{"compound": "wurtzite CdS", "space_group": "P63mc", "method": "G0W0 from r2SCAN", "onset energy of fast electron-initiated impact ionization (G0W0) [eV]": 8.1, "theoretical Eg (G0W0, as used in the ionization rates) [eV]": 2.43, "G0W0 onset of fast hole-initiated impact ionisation [eV]": 12.2, "G0W0 quasiparticle lifetime of electrons 15 eV above the conduction band minimum [fs]": 0.69, "lab value": "band gap = 2.45 eV (wurtzite, direct)"}
{"compound": "Y2MoO12Se3", "space_group": "P-1, #2", "method": "G0W0 from r2SCAN", "onset energy of fast electron-initiated impact ionization (G0W0) [eV]": 9.46, "theoretical Eg (G0W0, as used in the ionization rates) [eV]": 5.04, "G0W0 onset of fast hole-initiated impact ionisation [eV]": 10.6, "G0W0 quasiparticle lifetime of electrons 15 eV above the conduction band minimum [fs]": 1.47}
{"compound": "MgAs2O6", "space_group": "P-31m", "method": "G0W0 from r2SCAN", "onset energy of fast electron-initiated impact ionization (G0W0) [eV]": 14.7, "theoretical Eg (G0W0, as used in the ionization rates) [eV]": 6.20, "G0W0 onset of fast hole-initiated impact ionisation [eV]": 9.6, "G0W0 quasiparticle lifetime of electrons 15 eV above the conduction band minimum [fs]": 7.82}
{"compound": "Re2Se3S", "space_group": "P-1", "method": "G0W0 from r2SCAN", "onset energy of fast electron-initiated impact ionization (G0W0) [eV]": 3.56, "theoretical Eg (G0W0, as used in the ionization rates) [eV]": 1.65, "G0W0 onset of fast hole-initiated impact ionisation [eV]": 3.7, "G0W0 quasiparticle lifetime of electrons 15 eV above the conduction band minimum [fs]": 0.58}